DFT results

| crystal | symmetry | theory | formation energy per atom [eV atom⁻¹] |
|---|---|---|---|
| tetragonal intermetallic Ca3Ag2Ga | P4/mmm, #123 | DFT (r2SCAN) | -0.4 |